Simulation summary

[DFT-r2SCAN] Sr2Ni3PtSn4 [#115]: DOS at EF with SOC = 0.52 per eV per atom
[DFT-r2SCAN] La8IrPt2 [#12]: DOS at EF with SOC = 0.93 per eV per atom, cohesive energy Ec including the spin-orbit interaction = 4.97 eV per atom
[DFT-r2SCAN] Hf6RuIr5 [#10]: DOS at EF with SOC = 0.50 per eV per atom, cohesive energy Ec including the spin-orbit interaction = 7.13 eV per atom
[DFT-r2SCAN] Ag12Ga6Sn [#148]: DOS at EF with SOC = 0.28 per eV per atom
[DFT-r2SCAN] V3Sn [Cmcm]: DOS at EF with SOC = 0.77 per eV per atom
[DFT-r2SCAN] Sc3OsC4 [#12]: DOS at EF with SOC = 0.20 per eV per atom, cohesive energy Ec including the spin-orbit interaction = 6.84 eV per atom
[DFT-r2SCAN] Y5Sn4 [#62]: DOS at EF with SOC = 0.47 per eV per atom
[DFT-r2SCAN] Ti2TaB6 [P6/mmm]: DOS at EF with SOC = 0.22 per eV per atom, cohesive energy Ec including the spin-orbit interaction = 7.00 eV per atom